Calculated properties

[r2SCAN+rVV10] amorphous SiO2 with 4.1 OH per nm², reaction O-H* + MoF6 → O-MoF5* + HF at a full inhibitor layer of trimethoxy(propyl)silane (bound by Si(nPr)(OMe)3 + H* → SiC5H13O2* + CH4O; 2.8 per nm²), 1.45 nm² cell (remark: one patch of a glass that a learned potential made; the slab has a lower form): reacting H-F distance at the transition state = 1.10 Å, reacting Mo-O distance at the transition state = 2.13 Å, reacting O-H distance at the transition state = 1.26 Å, reacting Mo-F distance at the transition state = 2.19 Å
[PBE0-D3(BJ) on r2SCAN+rVV10 geometries] amorphous HfO2, reaction Hf-O + NH3 → Hf-NH2 + H-O of one molecule with one Hf-O bond, lowest found in a search over such bonds (remark: the same calculation in r2SCAN+rVV10 missed its lab check on reaction energies; a learned potential made the glass; the search is unsure in glasses with a metal; the attacked bond doesn't fully break): reaction energy (from the free gas and the empty glass, negative if favourable) = -0.54 eV
[HSE06 on r2SCAN geometries] a-InGaZnO₄ (low density, 5.53 g/cc), O atom (bonded to 1 In, 1 Ga and 1 Zn; 2.87 Å from the defect) at interstitial H (charge -1; as H on metal; nearest metals Ga at 1.6 Å, In at 2.5 Å, In at 2.5 Å, Zn at 2.6 Å and Ga at 2.6 Å) (remark: such values missed their lab check; a learned potential made the glass; usually not the lowest form at this charge): quadrupole coupling C_Q of ¹⁷O = 4.86 MHz
[DFT (r2SCAN)] Si diffusion along the Σ5 (210)[001] symmetric tilt grain boundary in fcc Cu (remark: this method missed its lab check): activation energy including any defect formation (along [001]) = 0.87 eV, activation energy including any defect formation (along [1-20]) = 1.11 eV, activation energy in the easiest direction minus the bulk's = -0.95 eV, activation energy in the easiest direction minus the bulk's, plus the segregation energy = -1.33 eV
[r2SCAN molecular dynamics] Si(100)-(2×1) surface with all dimers doubly occupied by F (one per dimer atom), one impact of a neutral 25 eV Ar atom, incident along the normal, on a line that passes 1.31 Å from Si 2.5 Å below the top and 0.63 Å from Si 3.9 Å below the top, slab at 0 K, depths below the host's highest atom, negative above it (remark: one trajectory, not a mean): kinetic energy of the projectile (at 1.2 fs) = 25.02 eV, kinetic energy of the projectile (at 7.1 fs) = 24.94 eV, kinetic energy of the projectile (at 13 fs) = 24.55 eV, kinetic energy of the projectile (at 19 fs) = 23.76 eV, kinetic energy of the projectile (at 25.1 fs) = 23.38 eV, kinetic energy of the projectile (at 31.3 fs) = 23.29 eV
[RPBE//rev-vdW-DF2] CCHCHC(a) → CHCHC(a) + C(a) on the ruthenium (0001) surface (remark: not checked against measurements): reaction energy (each species adsorbed separately) = 0.34 eV
[rev-vdW-DF2//r2SCAN+rVV10] XeF2 adsorbed on amorphous Al2O3 with 7.2 F per nm², coverage 0.90 per nm², intact (remark: not checked against measurements; one small patch, and a learned potential made the glass; the surface is metastable, as it has a lower form; at best metastable, as a reacted form is lower in r2SCAN+rVV10): adsorption energy (negative if bound) = -1.21 eV
[rev-vdW-DF2] CH2OH adsorbed on Mo(110) precovered with 7.1 F per nm², 1.12 nm² cell (remark: this method missed its lab check on clean surfaces; the layer rearranges into a higher form than its reference, and a lower one may exist): formation energy (against CH4(g), H2O(g) and H2(g)) = 0.87 eV, change in adsorption energy from the clean surface (positive if weaker) = 0.39 eV
[B3LYP-D4/C-PCM] aqueous Ga(OH)₂(H₂O)-OGa(OH)₂(H₂O) + HF₂⁻ reaction (Ga–O cleavage, Ga₂O₃ cluster model), pathway with the entering group first bound to the metal, at 1 M etchant with 3 more explicit waters (remark: this method missed its lab check; rough, as its top isn't a saddle; the metal has fewer neighbors than in many solids, so may react far more easily than its film; the metal may hold too few waters; ωB97M-V's barriers on metals are below measured ones; forms with a further bridge, which can be much lower, were left out): Gibbs energy rise at 25 °C (between the two points that set ωB97M-V's barrier) = 12.9 kJ/mol
[r2SCAN-D4//ωB97X-D3(BJ)] the gas-phase dissociation CdF → Cd + F (remark: not checked against measurements): bond dissociation energy at 0 K = 2.73 eV